1. HfO2 (amorphous, 6.7 surface OH per nm²), surface O atom (bonded to 4 Hf; 3.5 Å below the surface's top heavy atom): r2SCAN+rVV10 (remark: one small patch, and a learned potential made the glass) O-Hf bond length (min) 2.08 Å, maximum O–Hf bond length 2.68 Å